Computed values

crystal	symmetry	case	functional	remark	result	experiment
GeSH₂	Cm	-	HSE06+BSE	-	exciton binding energy (lowest direct state) 0.566 eV; energy of the lowest optically active exciton 2.806 eV; index of refraction at 589 nm (excitons included) 2.730	-
La₂H₂ClI₃	P3m1	-	HSE06+BSE	doubtful	exciton binding energy (lowest direct state) 0.519 eV; index of refraction at 589 nm (excitons included) 2.354	-
LiFeF₄	Cmmm	+1.6% uniaxial strain along [100]	HSE06+BSE	-	exciton binding energy (lowest direct state) 1.893 eV; energy of the lowest optically active exciton 2.732 eV; index of refraction at 589 nm (excitons included) 1.675	-
GeH₄	C2/c	at 8 GPa	HSE06+BSE	-	exciton binding energy (lowest direct state) 0.445 eV; index of refraction at 589 nm (excitons included) 2.207	-
YScO3	R3c	-	HSE06+BSE	-	exciton binding energy (lowest direct state) 0.779 eV; energy of the lowest optically active exciton 5.617 eV; index of refraction at 589 nm (excitons included) 2.125	-
PbCdBr₂I₂	C2/m	+1.12% shear strain between [010] and [001]	G0W0+BSE	-	exciton binding energy (lowest direct state) 0.696 eV; index of refraction at 589 nm (excitons included) 2.275	-
double perovskite MgLa₂GeO₆	-	-	HSE06+BSE	doubtful	exciton binding energy (lowest direct state) 0.732 eV; energy of the lowest optically active exciton 5.543 eV; index of refraction at 589 nm (excitons included) 2.057	-
BiVO4	C2	-	HSE06+BSE	-	exciton binding energy (lowest direct state) 1.354 eV; energy of the lowest optically active exciton 3.109 eV; photon energy at which the absorption coefficient reaches 10 μm⁻¹ 3.654 eV; reflectivity at 589 nm 14.07 %; 589 nm refractive index 2.201	BiVO4 (phase not stated): refractive index 2.45 (single crystal, at 670 nm, mean refractive index)